DFT results

[HSE06] Ca₃SnF₂ (No. 63), cadmium atom occupying a calcium lattice site (4-fold site), 1/12 substitution (remark: doubtful: it includes the strain energy of another functional's geometry): substitutional energy = 2.4 eV